Simulation summary

| Formula | Space group | Theory | Remark | Result | experiment |
|---|---|---|---|---|---|
| CdZn$_3$S$_3$Te | R3m | PET-OMat-S (machine-learned potential) | - | elastic constant C44 21.36 GPa; Poisson's ratio (Hill average) 0.306; longitudinal speed of sound in a polycrystal 4.381 km/s; transverse speed of sound in a polycrystal 2.317 km/s; elastic Debye temperature 267.9 K | - |
| Mn$_5$HgS$_4$Se$_2$ | P3m1 | SevenNet-0 (machine-learned potential) | - | elastic constant C44 0.71 GPa; Poisson's ratio (Hill average) 0.453 | - |
| Ti2Al2WRu3 | P4mm | SevenNet-0 (machine-learned potential) | - | elastic constant C44 62.79 GPa; Poisson's ratio (Hill average) 0.367; longitudinal speed of sound in a polycrystal 5.554 km/s; transverse speed of sound in a polycrystal 2.543 km/s; elastic Debye temperature 348.5 K | - |
| Fe$_2$PtNi$_9$ | P4/mmm | MACE-MPA-0 (machine-learned potential) | - | elastic constant C44 128.0 GPa; Poisson's ratio (Hill average) 0.301; longitudinal speed of sound in a polycrystal 5.840 km/s; transverse speed of sound in a polycrystal 3.116 km/s; elastic Debye temperature 458.7 K | - |
| NbPd | P4/nmm | r²SCAN | - | elastic constant C44 87.83 GPa | - |
| FeRu$_5$Si$_4$ | P4/mmm | PET-OMat-S (machine-learned potential) | not the ground state | elastic constant C44 83.71 GPa; Poisson's ratio (Hill average) 0.304; longitudinal speed of sound in a polycrystal 6.528 km/s; transverse speed of sound in a polycrystal 3.466 km/s; elastic Debye temperature 493.5 K | - |
| Sc$_2$Ni$_3$MnGe$_4$ | P$\bar{4}$m2 | MACE-MPA-0 (machine-learned potential) | - | elastic constant C44 47.64 GPa; Poisson's ratio (Hill average) 0.356; longitudinal speed of sound in a polycrystal 5.017 km/s; transverse speed of sound in a polycrystal 2.370 km/s; elastic Debye temperature 318.6 K | - |
| CdS | P42/mnm | Stillinger-Weber (force field) | - | elastic constant C44 32.01 GPa; Poisson's ratio (Hill average) 0.283 | CdS (hexagonal, P63mc): Poisson's ratio = 0.38 (293 K, polycrystal average from single-crystal data) |
| InB5AsSb5 | P3m1 | SevenNet-l3i5 (machine-learned potential) | - | elastic constant C44 31.22 GPa; Poisson's ratio (Hill average) 0.255; Vickers hardness (empirical estimate) 5.520 GPa; longitudinal speed of sound in a polycrystal 4.319 km/s; transverse speed of sound in a polycrystal 2.476 km/s; elastic Debye temperature 302.8 K | - |
| Ti$_5$Co$_7$ | P$\bar{3}$m1 | EAM (force field) | - | elastic constant C44 33.00 GPa; Poisson's ratio (Hill average) 0.352; longitudinal speed of sound in a polycrystal 5.668 km/s; transverse speed of sound in a polycrystal 2.709 km/s; elastic Debye temperature 379.2 K | - |
| CoNiPd$_2$ | P$\bar{6}$m2 | EAM (force field) | - | elastic constant C44 38.95 GPa; Poisson's ratio (Hill average) 0.362; longitudinal speed of sound in a polycrystal 4.719 km/s; transverse speed of sound in a polycrystal 2.196 km/s; elastic Debye temperature 311.3 K | - |
| K₅CoSeO₂ | P4/mmm | GGA-PBEsol | - | elastic constant C44 9.42 GPa; largest spin moment on one atom 1.723 μB; Poisson's ratio (Hill average) 0.287; longitudinal speed of sound in a polycrystal 4.139 km/s; transverse speed of sound in a polycrystal 2.262 km/s; elastic Debye temperature 251.0 K | - |